We ran HSE06 on r²SCAN geometries on an O atom (bonded to 2 In and 1 Ga at 1.89 to 2.10 Å) in a-InGaZnO4 (non-defective cell, melt-quench realization 3) (remark: such values missed their lab check; a learned potential made the glass) and found that its C_Q(¹⁷O) is 5.97 MHz.